Computed values

| formula | symmetry | case | functional | result |
|---|---|---|---|---|
| K8I3Br4Cl | R-3m | - | r2SCAN + spin-orbit coupling | valence-band spin splitting 0.00 meV; valence-band spin-splitting coefficient α 0.00 eV Å; conduction-electron spin splitting 0.00 meV; spin-splitting coefficient α_CB 0.00 eV Å |
| Pb2PoS | R-3m | - | r2SCAN+rVV10 | per-atom electron population of the occupied Pb(6s) states 1.9; Pb 6s-band center vs. VBM (occupied states) -7.63 eV; per-atom electron population of the occupied Pb(6p) states 1.7; per-atom electron population of the occupied Po(6p) states 4.3; Po 6p-band center vs. VBM (occupied states) -1.84 eV; per-atom electron population of the occupied S(3p) states 4.6 |
| BiCa4OP | I4mm | - | r2SCAN shifted to the HSE06 gap | computed E_onset − E_g 0.16 eV; energy at which direct absorption first reaches 10 per micrometre 2.65 eV; direct optical absorption coefficient α at λ = 589 nm 5.0 per μm; theoretical maximum power conversion efficiency of a 0.5 μm thick solar cell from direct absorption 22.1 % |
| IrPZr | P21/m | - | DFT (r2SCAN) | computed band gap with SOC 0.00 eV |
| MoNi6Pd | P4/mmm | - | DFT (r2SCAN) | enthalpy of formation 0.01 eV per atom |
| Ba2BiInPd6 | C2/m | - | DFT (r2SCAN) | per-atom electron population of the occupied In(5p) states 2.2; barycentre of the filled part of the In 5p band referenced to the Fermi energy -2.48 eV; per-atom electron population of the occupied Bi(6s) states 1.7; barycentre of the filled part of the Bi 6s band referenced to the Fermi energy -11.55 eV; per-atom electron population of the occupied Bi(6p) states 3.7; barycentre of the filled part of the Bi 6p band referenced to the Fermi energy -3.08 eV |
| AgCl5RbY | C2/c | - | r2SCAN+rVV10 | effective mass of electrons 0.72 mₑ |
| F6MnPu | Fm-3m | - | r2SCAN+U shifted to the HSE06 gap | direct optical absorption coefficient α at λ = 589 nm 0.00 per μm; theoretical maximum power conversion efficiency of a 0.5 μm thick solar cell from direct absorption 1.8 % |
| Sr4InO5 | I4 | - | DFT (r2SCAN) | average Bader volume of Sr 16.7 Å^3; average Bader volume of In 19.7 Å^3; average Bader volume of O 16.3 Å^3 |
| Cl4Cs2CuLi | Fddd | - | r2SCAN+rVV10 | effective mass of electrons 0.42 mₑ |
| As2GeTe4 | R-3m | - | r2SCAN+rVV10 | bulk modulus B_0 40 GPa |
| Au2Cu5Rh | I4/mmm | - | DFT (r2SCAN) | per-atom electron population of the occupied Rh(4d) states 8.7; barycentre of the filled part of the Rh 4d band referenced to the Fermi energy -2.20 eV; per-atom electron population of the occupied Cu(3d) states 9.8; barycentre of the filled part of the Cu 3d band referenced to the Fermi energy -2.65 eV; per-atom electron population of the occupied Au(5d) states 9.7; barycentre of the filled part of the Au 5d band referenced to the Fermi energy -4.99 eV |
| Cu4Ni2P6Sr3 | Immm | - | DFT (r2SCAN) | mean net atomic charge of Sr from Bader analysis 1.41 e; mean net atomic charge of Ni from Bader analysis 0.10 e; mean net atomic charge of Cu from Bader analysis 0.20 e; mean net atomic charge of P from Bader analysis -0.87 e |
| Cs2NaP2Pb | Ibam | - | hybrid DFT (HSE06) | computed band gap with SOC 0.00 eV |
| Al2Ca2Zn15 | R-3m | - | DFT (r2SCAN) | nearest-neighbour spacing d(Zn–Zn) 2.55 Å; nearest-neighbour spacing d(Al–Al) 2.60 Å; distance between the nearest calcium and aluminum atoms 3.13 Å |
| Cs2Sb4O7 | P-1 | 121Sb Mössbauer spectrum | DFT (r2SCAN) | mean isomer shift δ with respect to InSb -2.06 mm/s |
| C4H10Cl2FeN2 | C2/c | - | r2SCAN+rVV10 | electron effective mass m_e* at 2° from the (001) normal 2.8 mₑ; electron effective mass along [010] 19 mₑ; electron effective mass at 2° from the a axis 29 mₑ |
| AgMgO8S2 | C2/m | - | DFT (r2SCAN) | energy above the convex hull 11 meV per atom; atomization energy per atom 4.34 eV per atom; calculated density 3.66 g/cm3 |
| half-Heusler BiGdPd | - | - | r2SCAN+rVV10 | C11 145 GPa; C12 60.3 GPa; C44 42.0 GPa |
| Ba3ScTe8Y3 | R-3m | - | r2SCAN+rVV10 | plasma energy ħω_p 2.69 eV; RMS Fermi velocity 5.57 ×10⁵ m/s; interconnect figure of merit ρλ 38.2 ×10⁻¹⁶ Ω m²; smallest principal plasma frequency 2.55 eV; maximum plasma energy ħω_p 2.76 eV; ρλ product along the best axis 37.3 ×10⁻¹⁶ Ω m² |
| Sc5P4O | I4 | - | DFT (r2SCAN) | mean net atomic charge of Sc from Bader analysis 1.72 e; mean net atomic charge of P from Bader analysis -1.78 e; mean net atomic charge of O from Bader analysis -1.46 e |
| indium(II) chloride | Pnna | - | r2SCAN+rVV10 | m_h* along c 0.82 mₑ; m_h* (∥ a) 2.2 mₑ; hole effective mass along [010] 16 mₑ |
| BiIrMg2O8 | Cmmm | - | DFT (r2SCAN) | mean net atomic charge of Bi from Bader analysis 2.56 e; mean net atomic charge of Mg from Bader analysis 1.77 e; mean net atomic charge of Ir from Bader analysis 2.47 e; mean net atomic charge of O from Bader analysis -1.07 e |
| Mg2Ni3P | P63/mmc | - | DFT (r2SCAN) | per-atom electron population of the occupied Ni(3d) states 8.9; barycentre of the filled part of the Ni 3d band referenced to the Fermi energy -2.10 eV; per-atom electron population of the occupied P(3p) states 4.1; barycentre of the filled part of the P 3p band referenced to the Fermi energy -5.21 eV |